First-principles data

formula; symmetry; system; functional; remark; result
RbTlAg2Te2; P-3m1; -; PET-MAD-S 1.6 (machine-learned potential); -; bulk modulus 27 GPa
Nb3Pd4Si4; #71; -; DFT (r2SCAN); -; volume 15.3 Å³/atom
TiTaFeRh; #216; -; r²SCAN+rVV10; -; "density of states within about 0.2 eV of the Fermi level 0.770 states/eV per atom; mean Fermi velocity 3.629 10⁵ m/s; spin polarisation near the Fermi level 31.03 %; largest spin moment on one atom 1.945 μB"
FrAgCu2S2; #12; ordered C2/m structure with 33% unlike-atom pairs; DFT (PBEsol); -; volume 28.5 Å³/atom
Sc3PtCu2; P4/mmm; -; DFT (PBEsol); -; "density of states within about 0.2 eV of the Fermi level 0.746 states/eV per atom; shear modulus (Hill average) 48.62 GPa; Young's modulus (Hill average) 127.5 GPa; elastic constant C11 170.0 GPa; elastic constant C12 84.77 GPa; elastic constant C13 86.52 GPa"
Ta5VCr2; #139; -; MACE-MPA-0 (machine-learned potential); -; volume 16.0 Å³/atom
C52H46Se4; P-1; -; HSE06+D3; doubtful; mean electron mass 7.81 m_e
BaSr2Cd3O6; #5; -; DFT (r2SCAN); -; energy of formation -2.01 eV/atom